Calculated properties

We ran PBEsol on the Rh(Pb) defect in beta-lead dioxide (substitution level 1/8) and found that its substitution energy is 0.70 eV.
We ran MACE-MPA-0 (machine-learned potential) on Be substituting for Mg in Mg2GeO4 (Fd-3m) (1 in 8) and found that its substitution energy is 1.34 eV.
When Zr substituting for Ca in Ca2IrPt3Si4 (C222) (1 in 6) is calculated with PET-OMat-S (machine-learned potential), the substitution energy is 0.26 eV.
We ran BEEF-vdW on the Cd(Cu) defect in SrPt2CuGa (I-4m2) (substitution level 1/5) (remark: doubtful: it includes the strain energy of another functional's geometry) and found that its substitution energy is -0.06 eV.
When the Pd(Pt) defect in Sr6PtNi (P-31c) (substitution level 1/4) is calculated with r2SCAN+rVV10, the substitution energy is 0.79 eV.
When the Au(Ir) defect in YTiNbIr2 (I-4m2) (substitution level 1/10) is calculated with PET-OMat-S (machine-learned potential), the substitution energy is 1.45 eV.
When Zn substituting for Ag (site 3 of 3) in Ba6Ag5Ga (C2/m) (1 in 10) is calculated with r2SCAN+SOC (remark: doubtful: it includes the strain energy of another functional's geometry), the substitution energy is 0.16 eV.
When the Al(In) defect in InGa2Sb3 (C2) (substitution level 1/6) is calculated with PBEsol, the substitution energy is 0.07 eV.
When the Cu(Be) defect in Fr2BeSe2 (Ibam) (substitution level 1/6) is calculated with r2SCAN+D3(BJ), the substitution energy is 1.68 eV.
When Si substituting for Ge (4-fold site) in Ca2Pd4SnGe3 (P-4m2) (1 in 12) is calculated with MACE-MPA-0 (machine-learned potential), the substitution energy is 0.05 eV.
We ran PBEsol on the Ga(Al) defect (site 1 of 2) in MnAl3 (I4/mmm) (substitution level 1/27) and found that its substitution energy is 0.13 eV.
When the Sn(Bi) defect in SrZnBiF (P4/nmm) (substitution level 1/8) is calculated with HSE06, the substitution energy is 0.38 eV.
When the Co(Cu) defect in MgNi2Cu3 (C2/m) (substitution level 1/18) is calculated with r2SCAN (remark: doubtful: it includes the strain energy of another functional's geometry), the substitution energy is 0.50 eV.
When Au substituting for Mg in MgYAl4 (P-3m1) (1 in 6) is calculated with TM, the substitution energy is 0.14 eV.
We ran WC on the La(Ba) defect (site 1 of 2) in Ba3ScRu2O9 (P-3m1) (substitution level 1/6) (remark: doubtful: it includes the strain energy of another functional's geometry) and found that its substitution energy is -1.22 eV.
When the Cl(S) defect (site 2 of 2) in Ca2Y3S6 (C2/m) (substitution level 1/18) is calculated with r2SCAN, the substitution energy is 0.88 eV.
We ran PBEsol on the Mo(Re) defect in NaReF6 (Fm-3m) (substitution level 1/4) and found that its substitution energy is -2.25 eV.
When the Ir(Co) defect (site 2 of 3) in Mn3Co4Pt (P-4m2) (substitution level 1/16) is calculated with SevenNet-l3i5 (machine-learned potential), the substitution energy is 0.24 eV.
We ran r2SCAN on the Cr(In) defect in 3R-silver indium oxide (substitution level 1/7) and found that its substitution energy is -1.38 eV.
When the Mg(Au) defect in blue gold (AuIn2) (substitution level 1/8) is calculated with PET-OMAD-S (machine-learned potential), the substitution energy is 1.07 eV.
When Sn substituting for As in Pa3As4 (I-43d) (1 in 16) is calculated with HSE06 (remark: doubtful: it includes the strain energy of another functional's geometry), the substitution energy is 2.04 eV.
We ran PBEsol on the H(N) defect (site 1 of 3) in HfNb2N3 (P-6m2) (substitution level 1/24) and found that its substitution energy is 3.03 eV.
We ran PBEsol on the Pb(Ge) defect in GeCu2O4 (C2/c) (substitution level 1/4) (remark: doubtful: it relaxed to a cell whose proportions differ from the given one's by over 8%) and found that its substitution energy is 2.52 eV.
When the Sn(In) defect in PtInF6 (C2/m) (substitution level 1/4) is calculated with rVV10, the substitution energy is 0.10 eV.